Simulation summary

crystal, system, method, remark, length of the hop over the barrier [Å], largest net move of an atom of the glass in the hop over the barrier [Å], barrier of that single hop from its shallower side (at coarser settings) [eV], barrier of that single hop from its deeper side (at coarser settings) [eV]
Si32C16O48H32 model of organosilicate glass (SiCOH) in which one bridge in four is CH2, "one Ne atom, bottleneck ring of one model cell (9 Si, 3 C, 6 O), center-to-nearest-atom distance 1 Å in the undisturbed glass, minimum contact distance 2.08 Å (Ne···H)", r2SCAN+rVV10, the glass is a bond-switching model, 7.2, 0.0, 0.57, 0.59
hydrogenated amorphous carbon (a-C:H) with 36% H (modelled as C96H54), "one H2O molecule, at one cell's bottleneck, in a ring of 26 C atoms, centred 1.39 Å from the nearest atom of the undisturbed glass, closest contact H to H 1.83 Å", r2SCAN+rVV10, "the glass is a bond-switching model; for the intact gas, which may also react with the glass", 7.2, 0.2, 1.86, 1.94
amorphous SiOCN containing 11 atomic percent hydrogen (modeled as Si40O40N18C10H14), "one Ne atom, site: bottleneck of one cell, ring atoms: 11 Si, 2 C, 2 N, 7 O, center to nearest atom of undisturbed glass: 2.25 Å, closest contact: Ne–H 2.30 Å", r2SCAN+rVV10, "the glass is a bond-switching model; the top is approximate, as no saddle converged", 4.5, 0.0, 0.08, 0.08
hydrogen-free silicon oxycarbide glass with 9 atomic percent carbon (simulated as Si42C10O64), "one He atom, bottleneck of one cell, ring = 7 Si + 7 O, d(bottleneck center–nearest atom) = 2.3 Å in the unperturbed host, guest–host d_min = 2.38 Å for He···O", r2SCAN+rVV10, the glass is a bond-switching model, 5.6, 0.0, 0.16, 0.16
borosilicate glass with an atomic ratio B:Si = 4:15 (modeled as Si30B8O72), "one H2 molecule, closest guest–host pair H···O at 2.27 Å, in one cell's bottleneck, bounded by a ring of 8 Si, 2 B and 10 O and centred 2.05 Å from the nearest atom of the glass without the guest", r2SCAN+rVV10, the glass is a bond-switching model, 5.8, 0.2, 0.34, 0.48
amorphous SiO2 of low density, "one HCl molecule, at one cell's bottleneck, in a ring of 9 Si and 9 O atoms, centred 2.44 Å from the nearest atom of the undisturbed glass, closest contact H to O 1.67 Å", r2SCAN+rVV10, "the glass is a bond-switching model; the top is approximate, as no saddle converged", 4.1, 0.1, 0.27, 0.34
amorphous phase of Al2SiO5, "one Ar atom, closest guest–host pair Ar···O at 2.43 Å, in one cell's bottleneck, bounded by a ring of 3 Al, 3 Si and 6 O and centred 1.62 Å from the nearest atom of the glass without the guest", r2SCAN+rVV10, a learned potential made the glass; bonds of the glass change, 5.9, 0.5, 1.78, 2.99
amorphous SiO2 with one OH group to six Si (modelled as Si36O75H6), "one Ar atom, at one cell's bottleneck, in a ring of 11 Si and 11 O atoms, centred 1.51 Å from the nearest atom of the undisturbed glass, closest contact Ar to H 2.49 Å", r2SCAN+rVV10, the glass is a bond-switching model, 3.5, 0.8, 0.53, 1.00
amorphous SiCN:H with a hydrogen content of 39 at.% (simulation cell Si36N22C28H54), "one NH3 molecule, at the limiting aperture of a single model cell, centered 1.84 Å from the closest atom of the undeformed glass, with a nearest contact of 1.97 Å from diffusant H to network H", r2SCAN+rVV10, the glass is a bond-switching model, 5.5, 0.2, 0.34, 0.43
amorphous phase of HfSiO4, "one triplet O2 molecule, passing through a ring of 4 Hf, 2 Si and 6 O at one cell's bottleneck, centered 1.99 Å from the nearest atom of the glass before gas insertion, closest approach O to O 2.45 Å", r2SCAN+rVV10, a learned potential made the glass; the search can miss sites where the gas takes an electron or reacts, 4.5, 0.3, 0.47, 0.80
amorphous ZrO2, "one H2 molecule, at one cell's bottleneck, in a ring of 4 Zr and 4 O atoms, centred 1.66 Å from the nearest atom of the undisturbed glass, closest contact H to O 1.57 Å", r2SCAN+rVV10, "a learned potential made the glass; for the intact gas, which may also react with the glass", 5.3, 0.3, 1.09, 1.51
a-SiC:H with 42 at.% H (modeled as Si40C44H60), "one HCl molecule, at the limiting constriction of one model cell, a ring with 10 Si and 10 C, centered 1.63 Å from the closest atom of the gas-free glass, tightest contact H–H at 1.46 Å", r2SCAN+rVV10, "the glass is a bond-switching model; for the intact gas, which may also react with the glass", 6.4, 1.1, 1.46, 2.69
amorphous phase of Nb2O5, "one Ar atom, bottleneck of one cell, ring = 7 Nb + 7 O, d(bottleneck center–nearest atom) = 1.86 Å in the unperturbed host, guest–host d_min = 2.46 Å for Ar···O", r2SCAN+rVV10, a learned potential made the glass; bonds of the glass change, 6.3, 1.9, 0.85, 2.46
fluorosilicate glass (SiOF) with 7 atomic percent fluorine (model composition Si36F8O68), "one Cl2 molecule, at the migration bottleneck of one model cell, inside a ring containing 12 Si and 12 O, centre 2.47 Å from the nearest atom of the guest-free glass, minimum guest–host distance 2.77 Å (Cl–F)", r2SCAN+rVV10, the glass is a bond-switching model, 5.1, 0.8, 0.38, 0.84
BPSG oxide with atomic ratios B/Si = 3/14 and P/Si = 2/14 (simulation cell Si28B6P4O75), "one CO2 molecule, passing through a ring of 6 Si, 2 B and 8 O at one cell's bottleneck, centered 2.46 Å from the nearest atom of the glass before gas insertion, closest approach O to O 2.51 Å", r2SCAN+rVV10, the glass is a bond-switching model, 2.0, 0.6, 0.02, 0.67
amorphous phase of HfO2, "one Kr atom, at the bottleneck of one simulation cell, centered 1.18 Å from the nearest atom of the unperturbed glass, shortest guest–host contact Kr···O 2.43 Å", r2SCAN+rVV10, a learned potential made the glass; bonds of the glass change; the gas only turns or shifts at the saddle; the barrier is only a lower bound for its path; a lower path may be missing, 0.6, 1.3, 0.28, 0.61